First-principles data

r2SCAN meta-GGA run on Zr3Ti2Zn (space group P4/mmm, #123) finished: a-axis lattice constant = 3.120 angstrom, c lattice constant = 12.21 angstrom, ρ_calc = 6.074 g/cm³, average nearest-neighbor distance ⟨d_NN⟩ = 2.980 angstrom, minimum nearest-neighbour distance = 2.928 angstrom
r2SCAN meta-GGA run on KNaTl2O2 (space group Cm, #8), Pb substitutional on Tl (site 1 of 2), 1 in 12 finished: a-axis lattice constant = 12.99 angstrom, lattice parameter b = 3.557 angstrom, c lattice constant = 6.062 angstrom, mean distance between the dopant and its 3 nearest neighbours = 2.230 angstrom, relative change in mean atomic volume = 1.357 %